Calculated properties

## MoTa<sub>4</sub>Ti (C2/m), +1.5% uniaxial strain along [100]
HSE06 results
mean atomic volume: 18 Å³ per atom

## ZnAgAuHf (F-43m)
HSE06 results
mean atomic volume: 18 Å³ per atom